Simulation summary

| crystal | space group | theory | C44 [GPa] | Poisson's ratio (Hill) | longitudinal wave speed c_L in a polycrystal [km s⁻¹] | polycrystalline shear wave velocity [km s⁻¹] | θ_D from the mean sound velocity [K] |
|---|---|---|---|---|---|---|---|
| VTiZrN3 | P3m1 | PET-OMat-S (machine-learned potential) | 164.9 | 0.279 | 8.112 | 4.494 | 687.5 |